When Rh_Ga in zincblende GaAs (space group F-43m, no. 216) (most stable configuration of each charge state) is calculated with HSE, the elastic dipole P at charge -1, Fermi level at the valence band maximum, with Pij = P δij (positive for expansion of the host) is -0.4 eV. When Nb_Ti in cubic TiC is calculated with GGA-PBEsol (remark: not checked against measurements), the elastic dipole P, with Pij = P δij (positive for expansion of the host) is 4.1 eV.